Simulation summary

1. CaPd2GeSi [#107], aluminum at the silicon position (AlSi), 1 in 5: SG4 mean density of states in a window of roughly ±0.4 eV centred on E_F 0.516 states/eV per atom